Calculated properties

Mo2VReS8 [No. 25] by PBE+D3(BJ) -> formation energy -0.9 eV atom⁻¹
CuIn [Pm-3m] by PBE -> formation energy 0.1 eV atom⁻¹
Li13Al5 [No. 164] by PET-OMAD-S (machine-learned potential) -> formation energy -0.1 eV atom⁻¹
LiTaO3 [R-3], R3 order with 57% unlike pairs by PBE -> formation energy -2.6 eV atom⁻¹ [lab value: LiTaO3 (hexagonal, R3c): formation enthalpy -1419.2 kJ/mol (298 K)]
CrSbI [P-6m2] by rev-vdW-DF2 -> formation energy 0.1 eV atom⁻¹
CdZnSi4O10 [No. 38] by r2SCAN -> formation energy -2.4 eV atom⁻¹
ordered AlSb0.5As0.5 [No. 115] by r2SCAN -> formation energy -0.4 eV atom⁻¹
Co4NiSi10 [No. 12] by PBE -> formation energy -0.5 eV atom⁻¹
ordered Zr0.25Hf0.75O2 [No. 71] by r2SCAN -> formation energy -3.9 eV atom⁻¹
Tl4C2Ge [No. 160] by LDA (remark: doubtful: it includes the strain energy of another functional's geometry) -> formation energy 1.3 eV atom⁻¹
Zr2CN [No. 59] by LDA -> formation energy -1.7 eV atom⁻¹
Pt3Bi2Se2 [I213] by r2SCAN (remark: doubtful: it includes the strain energy of another functional's geometry) -> formation energy -0.3 eV atom⁻¹
W3MoSe6Te2 [No. 6] by PW91 (remark: doubtful: it includes the strain energy of another functional's geometry) -> formation energy -0.5 eV atom⁻¹
CdZnTeSe [No. 24] by PBE -> formation energy -0.5 eV atom⁻¹
In2Al2Sb3As [No. 160] by TPSS (remark: doubtful: it includes the strain energy of another functional's geometry) -> formation energy -0.1 eV atom⁻¹
NiAs-type ZrTe [No. 194] by r2SCAN -> formation energy -1.0 eV atom⁻¹
NaLiTa2O6 [R3] by PBE -> formation energy -2.6 eV atom⁻¹
Sn7Ge3Si2 [No. 156] by TPSS (remark: doubtful: it includes the strain energy of another functional's geometry) -> formation energy 0.1 eV atom⁻¹
AuBi4 [No. 68] by PET-MAD-S 1.6 (machine-learned potential) -> formation energy 0.1 eV atom⁻¹
Ba3Ru2O7 [No. 139] by PBE -> formation energy -1.9 eV atom⁻¹
Hf3TiNb2N6 [P-3m1] by r2SCAN -> formation energy -1.7 eV atom⁻¹
Ag5CrSi2O8 [No. 5] by PBE+U -> formation energy -1.6 eV atom⁻¹
CoAg [No. 166] by MACE-MPA-0 (machine-learned potential) -> formation energy 0.4 eV atom⁻¹
thiospinel FeIn2S4, FM by PBEsol -> formation energy -0.5 eV atom⁻¹